Calculated properties

1. SrAsP2 [Cm]: WC (remark: doubtful: it includes the strain energy of another functional's geometry) energy of mixing from SrP3 and SrAs3 in the C2/m structure 17.34 meV/atom